Relaxed structures from a DFT study of Bi on Mo's site at the 1/2⟨111⟩ 71° mixed dislocation in Mo (Im-3m)

They can include metastable forms and reference structures, such as a clean host or a free molecule. Learned potentials proposed many of the starting structures, and made any amorphous part.

The defect in the dipole's cell (BiMo608), relaxed in PBEsol with the first 426 atoms held:
609
Lattice="37.2058 0 -0.4518 1.2365 31.0146 0.4354 0 0 8.1315" pbc="T T T"
Mo 36.503 13.11 -0.17
Mo 32.739 15.192 -0.154
Mo 25.064 1.937 -0.149
Mo 32.927 1.933 -0.083
Mo 28.993 4.07 -0.117
Mo 36.82 4.25 -0.085
Mo 21.181 4.267 -0.144
Mo 25.13 6.333 -0.12
Mo 32.86 6.316 -0.112
Mo 17.371 6.608 -0.111
Mo 28.992 8.49 -0.117
Mo 36.648 8.634 -0.127
Mo 21.357 8.67 -0.1
Mo 32.789 10.741 -0.128
Mo 25.204 10.775 -0.101
Mo 28.992 12.929 -0.115
Mo 21.506 13.174 -0.055
Mo 25.257 15.262 -0.067
Mo 13.905 9.036 0.001
Mo 17.725 11.089 -0.047
Mo 21.602 17.72 0.013
Mo 25.364 19.785 -0.009
Mo 10.41 11.468 0.111
Mo 25.914 24.302 0.098
Mo 22.092 26.64 0.133
Mo 6.924 9.01 0.228
Mo 2.95 15.581 0.2
Mo 26.207 28.594 0.22
Mo 22.271 30.952 0.219
Mo 3.434 6.584 0.337
Mo 3.089 11.046 0.273
Mo 30.236 26.26 0.323
Mo 30.23 30.675 0.32
Mo 3.693 2.279 0.429
Mo 7.634 4.643 0.438
Mo 34.261 28.602 0.422
Mo 38.205 30.953 0.424
Mo 34.562 24.32 0.545
Mo 11.747 2.535 0.604
Mo 19.779 2.158 0.719
Mo 15.888 4.507 0.737
Mo 11.963 6.821 0.708
Mo 35.222 15.301 0.719
Mo 35.098 19.82 0.652
Mo 31.366 21.813 0.748
Mo 27.685 1.873 0.775
Mo 35.569 2.031 0.842
Mo 31.592 4.093 0.797
Mo 23.794 4.17 0.767
Mo 27.705 6.286 0.785
Mo 35.445 6.386 0.794
Mo 19.969 6.503 0.786
Mo 31.546 8.502 0.784
Mo 23.896 8.584 0.795
Mo 16.336 8.886 0.841
Mo 27.727 10.72 0.792
Mo 35.31 10.815 0.764
Mo 20.198 10.967 0.831
Mo 31.505 12.939 0.774
Mo 23.987 13.062 0.827
Mo 27.742 15.172 0.808
Mo 31.481 17.376 0.753
Mo 27.792 19.628 0.838
Mo 20.321 15.509 0.894
Mo 24.059 17.587 0.887
Mo 24.305 22.133 0.948
Mo 9.275 9.206 1.041
Mo 12.848 11.391 0.952
Mo 1.182 26.657 0.961
Mo 5.542 11.198 1.137
Mo 1.664 17.777 1.082
Mo 28.678 24.198 1.081
Mo 24.753 26.512 1.052
Mo 20.862 28.861 1.069
Mo 24.936 30.825 1.146
Mo 6.079 6.699 1.244
Mo 1.978 8.735 1.219
Mo 1.771 13.242 1.159
Mo 28.894 28.484 1.185
Mo 2.253 4.361 1.279
Mo 32.871 30.719 1.268
Mo 2.436 0.066 1.365
Mo 6.379 2.417 1.367
Mo 33.007 26.376 1.351
Mo 36.948 28.74 1.36
Mo 10.405 4.759 1.465
Mo 37.551 19.973 1.516
Mo 37.207 24.435 1.452
Mo 18.37 0.067 1.57
Mo 22.428 2.039 1.639
Mo 14.434 2.425 1.569
Mo 37.691 15.438 1.589
Mo 33.953 17.482 1.607
Mo 33.717 22.009 1.561
Mo 30.302 1.872 1.702
Mo 26.396 4.1 1.68
Mo 34.199 4.157 1.712
Mo 18.549 4.379 1.656
Mo 30.28 6.28 1.691
Mo 22.553 6.41 1.687
Mo 14.726 6.717 1.691
Mo 26.442 8.519 1.693
Mo 34.1 8.553 1.686
Mo 18.83 8.77 1.719
Mo 30.258 10.707 1.687
Mo 22.694 10.862 1.719
Mo 26.483 12.975 1.71
Mo 34.012 13.005 1.66
Mo 30.241 15.144 1.683
Mo 30.231 19.551 1.678
Mo 15.277 11.234 1.798
Mo 19.039 13.299 1.776
Mo 22.786 15.382 1.77
Mo 26.517 17.452 1.752
Mo 22.916 19.93 1.836
Mo 26.736 21.983 1.788
Mo 11.562 9.219 1.891
Mo 23.269 24.411 1.9
Mo 7.973 11.368 1.982
Mo 4.231 13.387 2.03
Mo 27.464 26.366 2.005
Mo 23.527 28.731 1.992
Mo 0.83 6.478 2.149
Mo 4.482 8.855 2.097
Mo 0.609 10.919 2.105
Mo 27.591 30.718 2.084
Mo 1.02 2.149 2.216
Mo 4.919 4.491 2.198
Mo 8.834 6.815 2.218
Mo 31.571 28.487 2.169
Mo 35.532 30.827 2.206
Mo 9.07 2.532 2.331
Mo 31.807 24.203 2.282
Mo 35.722 26.528 2.302
Mo 36.159 22.164 2.403
Mo 17.114 2.289 2.507
Mo 13.177 4.653 2.495
Mo 36.503 13.11 2.54
Mo 36.41 17.632 2.47
Mo 32.668 19.651 2.517
Mo 25.064 1.937 2.562
Mo 32.927 1.933 2.628
Mo 28.993 4.07 2.593
Mo 36.82 4.25 2.625
Mo 21.181 4.267 2.567
Mo 25.13 6.333 2.59
Mo 32.86 6.316 2.599
Mo 17.371 6.608 2.6
Mo 28.992 8.49 2.594
Mo 36.648 8.634 2.584
Mo 21.357 8.67 2.61
Mo 32.789 10.741 2.583
Mo 25.204 10.775 2.61
Mo 28.992 12.929 2.596
Mo 32.739 15.192 2.556
Mo 25.257 15.262 2.644
Mo 28.991 17.365 2.607
Mo 29.079 21.8 2.609
Mo 13.905 9.036 2.712
Mo 17.725 11.089 2.663
Mo 21.506 13.174 2.656
Mo 21.602 17.72 2.723
Mo 25.364 19.785 2.702
Mo 2.414 28.87 2.735
Mo 10.41 11.467 2.822
Mo 25.915 24.302 2.808
Mo 22.092 26.64 2.843
Mo 6.924 9.01 2.939
Mo 2.95 15.581 2.911
Mo 26.207 28.594 2.931
Mo 22.271 30.952 2.93
Mo 3.434 6.584 3.047
Mo 3.089 11.046 2.983
Mo 30.236 26.26 3.034
Mo 30.23 30.675 3.031
Mo 3.693 2.279 3.139
Mo 7.634 4.643 3.148
Mo 34.261 28.602 3.132
Mo 38.205 30.953 3.135
Mo 11.747 2.535 3.315
Mo 34.562 24.32 3.256
Mo 19.779 2.158 3.43
Mo 15.888 4.507 3.448
Mo 11.963 6.821 3.419
Mo 35.222 15.301 3.429
Mo 35.098 19.82 3.363
Mo 27.685 1.873 3.485
Mo 31.592 4.093 3.508
Mo 23.794 4.17 3.477
Mo 27.705 6.286 3.495
Mo 35.445 6.386 3.505
Mo 19.969 6.503 3.497
Mo 31.546 8.502 3.495
Mo 23.896 8.584 3.505
Mo 27.727 10.72 3.502
Mo 35.31 10.815 3.475
Mo 20.198 10.967 3.542
Mo 31.505 12.939 3.485
Mo 23.987 13.062 3.537
Mo 27.742 15.172 3.518
Mo 31.481 17.376 3.464
Mo 27.792 19.628 3.548
Mo 31.366 21.813 3.458
Mo 35.569 2.031 3.553
Mo 16.336 8.886 3.552
Mo 20.321 15.509 3.605
Mo 24.059 17.587 3.598
Mo 12.848 11.391 3.662
Mo 24.305 22.133 3.658
Mo 1.182 26.657 3.671
Mo 9.274 9.205 3.752
Mo 5.542 11.198 3.848
Mo 1.664 17.777 3.792
Mo 28.677 24.197 3.791
Mo 24.753 26.512 3.762
Mo 20.862 28.861 3.78
Mo 1.978 8.735 3.929
Mo 1.771 13.242 3.869
Mo 28.894 28.484 3.895
Mo 24.936 30.825 3.857
Mo 2.253 4.361 3.99
Mo 6.079 6.699 3.954
Mo 32.871 30.719 3.978
Mo 2.436 0.066 4.075
Mo 6.379 2.417 4.078
Mo 33.007 26.376 4.062
Mo 36.948 28.74 4.071
Mo 10.405 4.759 4.176
Mo 37.551 19.973 4.227
Mo 37.207 24.435 4.163
Mo 18.37 0.067 4.28
Mo 22.428 2.039 4.349
Mo 14.434 2.425 4.279
Mo 37.691 15.438 4.299
Mo 33.953 17.482 4.318
Mo 33.717 22.009 4.271
Mo 30.302 1.872 4.413
Mo 26.396 4.1 4.39
Mo 34.199 4.157 4.423
Mo 18.549 4.379 4.367
Mo 30.28 6.28 4.402
Mo 22.553 6.41 4.398
Mo 14.726 6.717 4.402
Mo 26.442 8.519 4.404
Mo 34.1 8.553 4.396
Mo 18.83 8.77 4.429
Mo 30.258 10.707 4.397
Mo 22.694 10.862 4.429
Mo 26.483 12.975 4.42
Mo 34.012 13.005 4.37
Mo 30.241 15.144 4.393
Mo 30.231 19.551 4.388
Mo 15.277 11.234 4.509
Mo 19.039 13.299 4.487
Mo 22.786 15.382 4.48
Mo 26.517 17.452 4.462
Mo 22.916 19.93 4.547
Mo 26.736 21.983 4.498
Mo 11.562 9.219 4.602
Mo 23.269 24.411 4.61
Mo 7.973 11.368 4.693
Mo 4.231 13.387 4.741
Mo 27.464 26.366 4.715
Mo 23.527 28.731 4.703
Mo 4.482 8.855 4.808
Mo 0.609 10.919 4.816
Mo 27.591 30.718 4.794
Mo 1.02 2.149 4.926
Mo 4.919 4.491 4.909
Mo 0.83 6.478 4.86
Mo 8.834 6.815 4.928
Mo 31.571 28.487 4.879
Mo 35.532 30.827 4.917
Mo 9.07 2.532 5.041
Mo 31.806 24.204 4.992
Mo 35.722 26.528 5.012
Mo 36.159 22.164 5.113
Mo 17.114 2.289 5.218
Mo 13.177 4.653 5.205
Mo 36.41 17.632 5.18
Mo 32.668 19.651 5.228
Mo 25.064 1.937 5.272
Mo 32.927 1.933 5.338
Mo 28.993 4.07 5.304
Mo 36.82 4.25 5.336
Mo 21.181 4.267 5.277
Mo 25.13 6.333 5.301
Mo 32.86 6.316 5.309
Mo 17.371 6.608 5.31
Mo 28.992 8.49 5.304
Mo 36.648 8.634 5.294
Mo 21.357 8.67 5.321
Mo 32.788 10.741 5.293
Mo 25.204 10.775 5.32
Mo 28.992 12.929 5.307
Mo 36.503 13.11 5.251
Mo 32.739 15.192 5.267
Mo 28.991 17.365 5.318
Mo 29.079 21.8 5.319
Mo 13.905 9.036 5.422
Mo 17.725 11.089 5.374
Mo 21.506 13.174 5.366
Mo 25.257 15.262 5.354
Mo 21.602 17.721 5.434
Mo 25.364 19.785 5.412
Mo 2.414 28.87 5.445
Mo 10.41 11.467 5.532
Mo 25.914 24.302 5.519
Mo 6.924 9.01 5.649
Mo 2.95 15.581 5.621
Mo 22.092 26.64 5.554
Mo 26.207 28.594 5.641
Mo 22.271 30.952 5.64
Mo 3.089 11.046 5.694
Mo 30.235 26.26 5.744
Mo 30.23 30.675 5.741
Mo 3.693 2.279 5.85
Mo 3.434 6.584 5.758
Mo 34.261 28.602 5.843
Mo 38.205 30.953 5.845
Mo 7.634 4.642 5.859
Mo 11.747 2.535 6.025
Mo 34.561 24.32 5.966
Mo 19.779 2.158 6.14
Mo 11.963 6.821 6.129
Mo 35.222 15.301 6.14
Mo 35.098 19.82 6.073
Mo 27.685 1.873 6.196
Mo 31.592 4.093 6.218
Mo 23.794 4.17 6.188
Mo 15.888 4.507 6.158
Mo 27.705 6.286 6.206
Mo 35.445 6.386 6.215
Mo 19.969 6.503 6.207
Mo 31.546 8.502 6.205
Mo 23.896 8.584 6.216
Mo 27.727 10.72 6.213
Mo 35.31 10.815 6.185
Mo 31.505 12.939 6.195
Mo 23.987 13.062 6.248
Mo 27.742 15.172 6.229
Mo 31.481 17.376 6.174
Mo 31.366 21.813 6.169
Mo 35.569 2.031 6.263
Mo 16.336 8.886 6.262
Mo 20.198 10.967 6.252
Mo 20.321 15.509 6.315
Mo 24.059 17.587 6.308
Mo 27.792 19.628 6.259
Mo 12.848 11.39 6.373
Mo 24.305 22.133 6.369
Mo 1.182 26.657 6.382
Mo 9.274 9.206 6.463
Mo 1.664 17.777 6.503
Mo 28.677 24.197 6.502
Mo 24.753 26.512 6.473
Mo 20.862 28.861 6.49
Mo 1.978 8.735 6.64
Mo 5.542 11.198 6.558
Mo 1.771 13.242 6.58
Mo 28.894 28.484 6.606
Mo 24.936 30.826 6.567
Mo 2.253 4.361 6.7
Mo 6.079 6.699 6.665
Mo 32.871 30.719 6.689
Mo 2.436 0.066 6.786
Mo 6.379 2.417 6.789
Mo 33.007 26.376 6.772
Mo 36.948 28.74 6.781
Mo 10.405 4.758 6.887
Mo 37.551 19.973 6.937
Mo 37.207 24.435 6.873
Mo 18.37 0.067 6.991
Mo 14.434 2.425 6.99
Mo 37.691 15.438 7.009
Mo 33.953 17.482 7.028
Mo 33.717 22.009 6.981
Mo 30.302 1.872 7.124
Mo 22.428 2.039 7.06
Mo 26.396 4.1 7.101
Mo 34.199 4.157 7.134
Mo 18.549 4.379 7.078
Mo 30.28 6.28 7.113
Mo 22.553 6.41 7.109
Mo 14.726 6.717 7.113
Mo 26.442 8.519 7.115
Mo 34.1 8.553 7.107
Mo 18.83 8.77 7.14
Mo 30.258 10.707 7.108
Mo 22.694 10.862 7.14
Mo 26.483 12.975 7.131
Mo 34.012 13.005 7.081
Mo 30.241 15.144 7.104
Mo 30.231 19.551 7.098
Mo 15.277 11.234 7.22
Mo 19.039 13.299 7.198
Mo 22.786 15.382 7.191
Mo 26.517 17.452 7.172
Mo 26.736 21.983 7.208
Mo 11.562 9.219 7.313
Mo 22.916 19.93 7.257
Mo 23.269 24.411 7.32
Mo 7.973 11.368 7.404
Mo 27.464 26.366 7.425
Mo 23.527 28.731 7.413
Mo 4.482 8.855 7.519
Mo 0.609 10.919 7.527
Mo 4.231 13.387 7.452
Mo 27.591 30.718 7.504
Mo 1.02 2.149 7.637
Mo 4.919 4.491 7.62
Mo 0.83 6.478 7.571
Mo 8.834 6.815 7.639
Mo 31.571 28.487 7.589
Mo 35.532 30.827 7.627
Mo 31.807 24.204 7.702
Mo 35.722 26.528 7.722
Mo 9.07 2.532 7.752
Mo 36.159 22.164 7.823
Mo 17.114 2.289 7.929
Mo 13.177 4.653 7.916
Mo 36.41 17.632 7.89
Mo 32.668 19.651 7.938
Mo 28.991 17.365 8.028
Mo 29.078 21.8 8.029
Mo 2.414 28.87 8.156
Mo 14.125 13.563 0.038
Mo 17.858 15.634 0.019
Mo 10.398 15.866 0.105
Mo 21.812 22.249 0.07
Mo 6.688 13.535 0.182
Mo 7.768 0.303 0.521
Mo 15.709 0.198 0.644
Mo 16.584 13.428 0.902
Mo 5.07 28.989 0.946
Mo 9.159 13.639 1.036
Mo 12.9 15.839 0.98
Mo 16.659 17.951 0.961
Mo 9.128 18.063 1.011
Mo 20.446 20.051 0.957
Mo 5.325 20.202 1.023
Mo 12.955 20.22 0.966
Mo 1.452 22.284 1.022
Mo 16.764 22.433 0.989
Mo 9.005 22.513 0.972
Mo 20.675 24.516 1.002
Mo 5.19 24.634 0.994
Mo 12.985 24.811 0.969
Mo 9.04 26.941 0.986
Mo 16.852 26.853 1.021
Mo 12.958 29.151 1.013
Mo 5.417 15.715 1.07
Mo 10.411 0.348 1.468
Mo 19.138 17.842 1.843
Mo 11.65 13.649 1.893
Mo 7.901 15.823 1.944
Mo 15.386 15.754 1.854
Mo 11.65 18.064 1.903
Mo 15.458 20.229 1.89
Mo 7.832 20.264 1.916
Mo 19.288 22.349 1.889
Mo 3.99 22.384 1.914
Bi 11.65 22.533 1.904
Mo 7.758 24.714 1.9
Mo 15.534 24.697 1.908
Mo 3.817 26.77 1.873
Mo 19.464 26.753 1.932
Mo 11.649 26.973 1.904
Mo 7.712 29.089 1.872
Mo 15.58 29.085 1.935
Mo 4.135 17.906 1.959
Mo 5.106 0.196 2.292
Mo 13.052 0.304 2.416
Mo 14.125 13.564 2.748
Mo 17.857 15.634 2.729
Mo 10.398 15.867 2.817
Mo 6.625 18.009 2.84
Mo 14.168 18.025 2.793
Mo 2.823 20.099 2.846
Mo 10.344 20.233 2.846
Mo 17.955 20.154 2.781
Mo 21.816 22.249 2.78
Mo 6.523 22.464 2.817
Mo 14.29 22.493 2.837
Mo 2.602 24.541 2.802
Mo 18.095 24.61 2.812
Mo 10.311 24.815 2.839
Mo 6.437 26.866 2.787
Mo 14.255 26.933 2.823
Mo 10.338 29.153 2.796
Mo 6.686 13.532 2.892
Mo 18.215 28.982 2.86
Mo 7.768 0.304 3.231
Mo 15.706 0.195 3.353
Mo 16.582 13.431 3.612
Mo 9.159 13.638 3.746
Mo 12.9 15.838 3.692
Mo 16.66 17.951 3.673
Mo 9.129 18.065 3.727
Mo 20.448 20.05 3.667
Mo 5.325 20.201 3.736
Mo 12.923 20.281 3.716
Mo 1.456 22.283 3.732
Mo 16.763 22.434 3.707
Mo 9.079 22.516 3.723
Mo 20.677 24.516 3.712
Mo 5.189 24.634 3.705
Mo 12.944 24.746 3.722
Mo 9.041 26.94 3.704
Mo 16.853 26.854 3.732
Mo 5.068 28.99 3.656
Mo 12.958 29.152 3.724
Mo 5.417 15.715 3.78
Mo 10.41 0.346 4.179
Mo 11.649 13.65 4.604
Mo 15.387 15.751 4.566
Mo 19.138 17.843 4.555
Mo 11.652 18.071 4.619
Mo 15.451 20.231 4.604
Mo 7.837 20.269 4.633
Mo 19.297 22.348 4.603
Mo 3.988 22.384 4.626
Mo 7.764 24.708 4.615
Mo 15.526 24.695 4.624
Mo 3.819 26.77 4.585
Mo 19.464 26.752 4.643
Mo 11.65 26.965 4.62
Mo 7.707 29.096 4.585
Mo 15.58 29.086 4.647
Mo 7.897 15.816 4.656
Mo 4.137 17.906 4.67
Mo 11.649 22.528 4.693
Mo 5.109 0.193 5.002
Mo 13.051 0.307 5.125
Mo 17.859 15.633 5.438
Mo 14.124 13.56 5.457
Mo 10.396 15.869 5.525
Mo 6.628 18.009 5.548
Mo 14.158 18.043 5.496
Mo 17.955 20.158 5.488
Mo 10.373 20.29 5.529
Mo 21.812 22.248 5.49
Mo 6.542 22.464 5.519
Mo 14.223 22.497 5.522
Mo 2.599 24.543 5.51
Mo 18.094 24.608 5.52
Mo 10.348 24.759 5.525
Mo 6.439 26.868 5.494
Mo 14.245 26.919 5.524
Mo 10.337 29.151 5.505
Mo 6.688 13.535 5.603
Mo 2.821 20.097 5.555
Mo 18.219 28.983 5.568
Mo 7.769 0.306 5.943
Mo 15.706 0.194 6.065
Mo 16.582 13.431 6.323
Mo 12.902 15.841 6.404
Mo 16.656 17.951 6.385
Mo 9.137 18.079 6.44
Mo 20.448 20.049 6.38
Mo 5.325 20.205 6.447
Mo 12.925 20.277 6.411
Mo 1.456 22.283 6.444
Mo 16.746 22.434 6.419
Mo 9.072 22.515 6.418
Mo 20.678 24.517 6.425
Mo 5.191 24.632 6.417
Mo 12.948 24.752 6.415
Mo 9.049 26.926 6.416
Mo 16.85 26.855 6.444
Mo 5.066 28.99 6.369
Mo 12.959 29.15 6.436
Mo 9.16 13.637 6.458
Mo 5.415 15.714 6.493
Mo 10.412 0.346 6.889
Mo 11.65 22.529 7.246
Mo 11.651 13.65 7.312
Mo 15.389 15.747 7.274
Mo 19.137 17.842 7.263
Mo 11.647 18.072 7.318
Mo 15.453 20.235 7.304
Mo 7.84 20.266 7.333
Mo 19.29 22.349 7.31
Mo 3.982 22.384 7.333
Mo 7.766 24.712 7.314
Mo 15.529 24.691 7.324
Mo 3.818 26.769 7.294
Mo 11.646 26.966 7.32
Mo 7.712 29.091 7.292
Mo 7.9 15.821 7.364
Mo 4.136 17.907 7.379
Mo 19.463 26.753 7.352
Mo 15.585 29.092 7.354
Mo 5.108 0.193 7.714
Mo 13.052 0.305 7.837
Mo 14.165 18.031 8.209
Mo 17.955 20.154 8.2
Mo 10.376 20.296 8.225
Mo 6.525 22.465 8.232
Mo 14.216 22.498 8.217
Mo 2.6 24.541 8.223
Mo 18.096 24.611 8.232
Mo 10.351 24.754 8.218
Mo 6.436 26.867 8.206
Mo 14.254 26.934 8.236
Mo 10.337 29.154 8.216
Mo 6.625 18.008 8.26
Mo 2.822 20.098 8.268
Mo 18.217 28.983 8.281
